Simulation summary

* Ir1 La1 Sn2 [#63]: r2SCAN interband imaginary permittivity ε″ at 0.5 eV 32, interband imaginary permittivity ε″ at 0.75 eV 23, interband imaginary permittivity ε″ at 1 eV 23, interband imaginary permittivity ε″ at 1.25 eV 24, interband imaginary permittivity ε″ at 1.5 eV 20, interband imaginary permittivity ε″ at 2 eV 18